Simulation summary

LiZrSe2 (Fd-3m) by r2SCAN -> net magnetic moment 0.00 μB per atom
Mg3Zn5O8 (Pmc21, No. 26), temperature: 300 by Boltzmann equation in PET-MAD, on a structure that the potential relaxed and DFT didn't -> mean lattice thermal conductivity at 300 K by the Boltzmann equation in a learned potential 24.00 W/(m K), lattice thermal conductivity in its best direction at 300 K by the Boltzmann equation in a learned potential 29.06 W/(m K), lattice thermal conductivity in its worst direction at 300 K by the Boltzmann equation in a learned potential 14.08 W/(m K), mean lattice thermal conductivity with one isotope of each element at 300 K by the Boltzmann equation in a learned potential 26.18 W/(m K), mean width of the phonons, as a share of their frequency, at 300 K by the Boltzmann equation in a learned potential 0.65 %, share of the heat-carrying phonons' scattering that is by four-phonon collisions at 300 K by the Boltzmann equation in a learned potential 8.9 %
Tl4GeTe4 (P-43m, No. 215), temperature: 300 by Boltzmann equation in PET-MAD, on a structure that the potential relaxed and DFT didn't -> mean width of the phonons, as a share of their frequency, at 300 K by the Boltzmann equation in a learned potential 17.91 %
Hf3Sb2O9 (C2, No. 5) by TASK -> calculated excess of the least direct gap over the band gap in TASK 0.30 eV
Zr6CN5 (P-31m, No. 162) by r2SCAN -> density 7.12 g/cm³, energy above competing phases 93 meV/atom, cohesive energy 7.20 eV/atom, states at Fermi level 0.24 per eV per atom
BeSiP2 (Pca21, No. 29) by r2SCAN -> formation energy -0.45 eV per atom
zincblende beryllium selenide (F-43m, No. 216) by evGW0 -> calculated band gap 4.37 eV [lab value: band gap 4.3 eV (adamantine, 300 K)]
Lu5Zr3Co16 (P3m1, No. 156) by r2SCAN -> net magnetic moment 0.78 μB per atom